| Crystal | Symmetry | System | Functional | Remark | Energy relative to the unstrained structure [meV atom⁻¹] | Half-trace of the in-plane stress tensor (compression negative) [GPa] |
|---|---|---|---|---|---|---|
| ordered Ge$_{0.375}$Si$_{0.625}$ | P3m1 | biaxial ε$_{∥}$ = -2%, (0001) plane | MACE-MPA-0 (machine-learned potential) | - | 10.63 | -4.058 |
| CuCrO$_{2}$ | C2/m | biaxial ε$_{∥}$ = +0.5%, (001) plane | PET-OMat-S (machine-learned potential) | doubtful | 0.388 | 1.085 |